formula, symmetry, functional, result
SrNpBr6, "C2/m, no. 12", r2SCAN+rVV10, spontaneous magnetization 0.12 T
GdMnGe, "Pnma, no. 62", r²SCAN, magnetic moment per atom 0.00 Bohr magnetons per atom
Ti2Pt2InBi, "I-42d, no. 122", HSE06, theoretical E_gap 1.17 eV
FeCo2Pt5, Pbam, r²SCAN, DOS at the Fermi level 0.63 per eV per atom